Simulation summary

Crystal & Space group & Case & Method & Result \\
\hline
Ti2Ga3 & P4/m & (100) surface, 15.5 Å film & r²SCAN & mean distance to the nearest neighbour 2.655 Å; distance between the film's outermost nuclei 14.76 Å; shortest distance between two atoms 2.574 Å \\
CoTeBr & C2/m, No. 12 & isolated sheet, number of layers: 5 & r2SCAN+rVV10 & mean distance to the nearest neighbour 2.496 Å; height between the outermost atoms 26.87 Å; mean spacing of the layers 6.022 Å \\
intermetallic Nb2CoAl3 & - & thin film exposing the (10-10) face, ~13 Å thick, indexed on the ordered crystal's axes, outermost Al replaced by Si & PBEsol & mean distance to the nearest neighbour 2.524 Å; height between the outermost atoms 11.64 Å; distance from a replaced site to the nearest atom of the rest of the film 2.283 Å \\
Mg3WN3 (magnesium tungsten nitride) & Cmcm, No. 63 & (001) surface, 11.1-Å-thick slab & r²SCAN & mean distance to the nearest neighbour 2.005 Å; distance between the film's outermost nuclei 9.122 Å; shortest distance between two atoms 1.831 Å \\
intermetallic WPt2Ni(100) surface & I4/mmm, No. 139 & 3.8-Å-thick slab & r²SCAN & mean distance to the nearest neighbour 2.522 Å; distance between the film's outermost nuclei 2.123 Å; shortest distance between two atoms 2.452 Å \\
Sr3Co2O4Cl2 & - & (101) film, about 8 Å thick, with Mn for the outermost Co & PBEsol & mean distance to the nearest neighbour 2.257 Å; height between the outermost atoms 7.276 Å; distance from a replaced site to the nearest atom of the rest of the film 1.944 Å \\
Pd8Sn & I4/mmm & (110) surface, 5.9 Å film & r²SCAN & mean distance to the nearest neighbour 2.757 Å; distance between the film's outermost nuclei 3.909 Å; shortest distance between two atoms 2.744 Å \\
YMnFeGe2 (yttrium manganese iron germanide) & I-4m2, No. 119 & (100) surface, 5.8-Å-thick slab & r²SCAN & mean distance to the nearest neighbour 2.530 Å; distance between the film's outermost nuclei 4.138 Å; shortest distance between two atoms 2.354 Å \\
Cs2TlSb (cesium thallium antimonide) & Imm2, No. 44 & (100) surface, 11.5-Å-thick slab & r²SCAN & mean distance to the nearest neighbour 3.388 Å; distance between the film's outermost nuclei 13.44 Å; shortest distance between two atoms 2.786 Å \\
CrMoCN(11-20) surface & P3m1, No. 156 & 4.2-Å-thick slab & r²SCAN & mean distance to the nearest neighbour 1.958 Å; distance between the film's outermost nuclei 2.776 Å; shortest distance between two atoms 1.856 Å \\
Li2Ta3N5 (lithium tantalum nitride) & C2/m, No. 12 & (110) surface, 7.7-Å-thick slab & r²SCAN & mean distance to the nearest neighbour 1.984 Å; distance between the film's outermost nuclei 7.405 Å; shortest distance between two atoms 1.872 Å \\
Ti2Fe3Sb2 (titanium iron antimonide) & R3m, No. 160 & (11-20) surface, 4.2-Å-thick slab & r²SCAN & mean distance to the nearest neighbour 2.280 Å; distance between the film's outermost nuclei 2.668 Å; shortest distance between two atoms 2.060 Å \\